DFT results

| Compound | Space group | Case | Functional | Remark | Direction-averaged hole mass m$_{h}$ (harmonic mean) [m_e] |
|---|---|---|---|---|---|
| Sr$_{2}$PbSnO$_{6}$ | I4/m | - | mBJ | doubtful | 1.148 |
| CdZrO$_{2}$Br$_{2}$ | P4mm | - | LDA | doubtful | 1.622 |
| ZnInAlO4 | Imma | +3.38% shear strain between [100] and [001] | GGA-PBE | doubtful | 1.585 |
| ordered Hf$_{0.75}$Zr$_{0.25}$O$_{2}$ | P1 | - | LDA | - | 1.855 |
| perovskite SrBiO$_{3}$ | - | +4.5% isotropic strain within the (001) plane | r²SCAN | doubtful | 0.952 |
| YInN$_{2}$ | C2/m | - | GGA-PBE | doubtful | 0.515 |
| Rb2LiLuCl6 | R-3m | on the lattice of Cs2LiLuCl6 | r²SCAN | - | 1.870 |
| GeCO$_{4}$ | P2 | - | WC | doubtful | 3.528 |